Simulation summary

Within GGA-PBE, carbon incorporated on the nitrogen sublattice in WHfN2 (space group P-6m2) (substituted fraction x = 1/18) is found to have a D(E) averaged from about 0.4 eV below to about 0.4 eV above EF of 0.144 states/eV per atom.

Within HSE, w-BN (+1.5% biaxial strain in the (0001) plane) is found to have a computed maximum gap around the Fermi energy of 6.642 eV and a computed gap between the highest occupied and lowest unoccupied levels of 6.642 eV. When unstrained BN (h-BN, P63/mmc) is measured, the band gap is 6.1 eV.

A (11-20) slab of ordered ZnS0.5Te0.5 (space group P3m1) (t_film = 6.1 Å) was studied in PET-OMat-S (machine-learned potential), where its surface energy σ equals 0.18 J/m2.

A (0001) film of Cu (about 14 Å thick, with Co for the outermost Cu) was studied in optB88-vdW, where its total magnetic moment per atom equals 0.47 μB/atom.

Phosphorus incorporated on the silicon sublattice (site 1 of 5) in GeSi5 (space group Cmc2_1) (substituted fraction x = 1/30) was studied in revTPSS, where its computed maximum gap around the Fermi energy equals 0.209 eV and its computed gap between the highest occupied and lowest unoccupied levels equals 0.000 eV.

Y3Na3Se5S (space group Cm) was studied in GGA-PBEsol, where its formation enthalpy equals -1.75 eV atom⁻¹.

Within revPBE, Fe2SeO6 (space group P4_2/mnm) (remark: not the ground state) is found to have a total magnetic moment per atom of 0.34 μB/atom.

Within GGA-PBEsol, a (110) slab of fluorite-type CuAl2 (t_film = 8.2 Å) (remark: doubtful: it includes the strain energy of another functional's geometry) is found to have a surface energy σ of 1.48 J/m2.

MoSe3 (space group P4/ncc) was studied in PBE+D3(BJ), where its theoretical density equals 5.091 g/cm³, its average nearest-neighbour interatomic distance equals 2.350 Å, its a equals 6.181 Å, its cell parameter along the c axis equals 11.37 Å and its mean bond length at the Mo site for 5-fold coordination equals 2.418 Å.

FeCo (space group P-6m2) was studied in LDA (remark: doubtful: it includes the strain energy of another functional's geometry), where its formation enthalpy equals 0.00 eV atom⁻¹.

The (001) surface of MnP-type NiSi (space group Pnma) (5.5 Å film) was studied in LDA (remark: doubtful: it includes the strain energy of another functional's geometry), where its surface energy σ equals 2.19 J/m2.

Within r²SCAN, AlIn5As5P (space group Pmm2) is found to have a mean bond length at the As site for 4-fold coordination of 2.615 Å.

Within RPBE, a (100) slab of AlTi2As (space group Imm2) (t_film = 6.9 Å) is found to have a work function of 3.23 eV.

Nb5TaO15 (space group P1) was studied in r²SCAN, where its average volume per atom equals 12.8 Å3/atom.

Within GGA-PBEsol, the (110) surface of VAuZn2 (space group P4/mmm) (7.7 Å film) is found to have a surface energy σ of 1.54 J/m2.

ordered AlP0.5As0.5 (space group R3m) was studied in GGA-PBE, where its elastic modulus C13 equals 37.62 GPa, its elastic modulus C33 equals 148.8 GPa, its elastic modulus C44 equals 38.11 GPa, its Poisson's ratio (Voigt–Reuss–Hill average) equals 0.258, its empirically predicted hardness HV equals 6.509 GPa and its polycrystalline longitudinal sound velocity equals 6.650 km/s.